Pt4Ni (I4/m) by PBEsol => magnetization M 0.2 μB/atom
SmRbSe2 (R-3m) by r2SCAN => magnetization M 1.2 μB/atom
(100) Al2Ga2Mn3 surface (C2/m), 8.1 Å film by PBEsol => magnetization M 1.0 μB/atom
FeMnCo2Ni8 (P-31m) by r2SCAN => magnetization M 1.3 μB/atom
FeCoPt4Ni2 (I4/mmm), (100) surface, 5.7 Å film by HSE06 (remark: doubtful: the cells may be in different spin or electronic states, so their differences needn't come from the stated change) => magnetization M 1.2 μB/atom
(11-20) CrZnLa2O6 surface (R-3), 5.5 Å film by r2SCAN => magnetization M 0.2 μB/atom
(100) CoIr2Mo surface (I4/mmm), 3.8 Å film by vdW-DF-cx => magnetization M 0.5 μB/atom
(100) Ruddlesden–Popper TiPrNaO4 surface, 3.7 Å film by r2SCAN => magnetization M 0.3 μB/atom
PtFeO2 (R-3m) by r2SCAN+rVV10 => magnetization M 1.2 μB/atom
(110) NiK2O2 surface (I4/mmm), 11.1 Å film by PBEsol+U => magnetization M 0.4 μB/atom
(11-20) NiPdCo4 surface (P-6m2), 6.3 Å film by r2SCAN => magnetization M 1.5 μB/atom
ZrCrCN (R3m) by r2SCAN (remark: not the ground state) => magnetization M 0.7 μB/atom
Au3V (P63/mmc) by r2SCAN (remark: not the ground state) => magnetization M 0.8 μB/atom
VTe5 (Cmcm), two-dimensional structure, 2 layers by HSE06+D3(BJ) => magnetization M 0.2 μB/atom
OsCsF6 (R-3m) by HSE06 => magnetization M 0.4 μB/atom
CrPO5 (P4/n), two-dimensional structure, 1 layer by optPBE-vdW => magnetization M 0.1 μB/atom